Computed values

We ran PBE on the (101) face of FeGe2 (I4/mcm) (3.7 Å thin film) (remark: not the ground state; doubtful: it includes the strain energy of another functional's geometry) and found that its surface energy is 1.1 J/m².
We ran PBEsol on Ru3AlZr2 (P-3m1) and found that its transverse speed of sound in a polycrystal is 3.211 km/s and its elastic Debye temperature is 426.8 K.